Simulation summary

B19 WIr (Pmma, orthorhombic), (1 1 0) face, 8.2 Å thick film | r²SCAN | electronic density of states near the Fermi level (within about 0.2 eV): 0.786 states/eV per atom
tetragonal Ca₈Y (I4/mmm, tetragonal), (0 0 1) face, 10.9 Å thick film | vdW-DF2 (remark: doubtful) | electronic density of states near the Fermi level (within about 0.2 eV): 1.567 states/eV per atom
tetragonal SrAu₂Al₂ (I4/mmm, tetragonal) | v2-sregTM | electronic density of states near the Fermi level (within about 0.2 eV): 0.494 states/eV per atom
trigonal MnFe₂Ni (P3m1, trigonal) | vdW-DF-cx | electronic density of states near the Fermi level (within about 0.2 eV): 1.544 states/eV per atom | mean Fermi velocity ⟨vF⟩: 1.873 10⁵ m/s | spin polarization ratio near the Fermi energy: -37.30 % | highest spin magnetic moment among all atomic sites: 2.817 Bohr magnetons
hexagonal MgNi₃ (P6₃/mmc, hexagonal), (0001) face, 4.1 Å thick film | SOGGA | electronic density of states near the Fermi level (within about 0.2 eV): 1.406 states/eV per atom | spin polarization ratio near the Fermi energy: -61.73 % | highest spin magnetic moment among all atomic sites: 0.529 Bohr magnetons
hexagonal Y₃Ni₂AuIn₃ (P-62m, hexagonal) | AM05 | electronic density of states near the Fermi level (within about 0.2 eV): 0.669 states/eV per atom
tetragonal MoRh (P4/mmm, tetragonal), (1 1 0) face, 11.5 Å thick film | HSE | electronic density of states near the Fermi level (within about 0.2 eV): 0.635 states/eV per atom
cubic Y₆In₂C (Fm-3m, cubic) | r²SCAN | electronic density of states near the Fermi level (within about 0.2 eV): 0.746 states/eV per atom
monoclinic Ca₂CuGe₂ (C2/m, monoclinic), (0 1 0) face, 8.6 Å thick film | r²SCAN | electronic density of states near the Fermi level (within about 0.2 eV): 0.397 states/eV per atom
Mn3N (P-6m2), (11-20) surface, 6.4 Å film | HSE | electronic density of states near the Fermi level (within about 0.2 eV): 0.284 states/eV per atom | spin polarization ratio near the Fermi energy: 7.20 %
orthorhombic FeIrCo₄ (Pmmm, orthorhombic) | HSE (remark: not the ground state) | electronic density of states near the Fermi level (within about 0.2 eV): 0.354 states/eV per atom | spin polarization ratio near the Fermi energy: -40.61 % | highest spin magnetic moment among all atomic sites: 3.220 Bohr magnetons
Ba3Au4 (Immm) | GGA-PBEsol | electronic density of states near the Fermi level (within about 0.2 eV): 0.591 states/eV per atom | Hill shear modulus: 15.51 GPa | polycrystalline Young's modulus (Hill): 41.24 GPa | VRH Poisson's ratio: 0.330 | longitudinal sound speed in the polycrystalline material: 2.545 km s⁻¹ | transverse sound velocity vt of the polycrystalline aggregate: 1.283 km s⁻¹
FeGeO3 clinopyroxene (C2/c), (110) surface, 13.0 Å film | r²SCAN | electronic density of states near the Fermi level (within about 0.2 eV): 0.115 states/eV per atom | spin polarization ratio near the Fermi energy: -91.99 % | highest spin magnetic moment among all atomic sites: 3.601 Bohr magnetons
Rh4Pt5 (I4/mmm), (110) surface, 11.6 Å film | HSE | electronic density of states near the Fermi level (within about 0.2 eV): 1.104 states/eV per atom
tetragonal Sc₅Ru₄In (P4/mmm, tetragonal) | HISS | electronic density of states near the Fermi level (within about 0.2 eV): 0.410 states/eV per atom
Zr4IrGa (I422), (100) surface, 9.9 Å film | r²SCAN-L | electronic density of states near the Fermi level (within about 0.2 eV): 1.108 states/eV per atom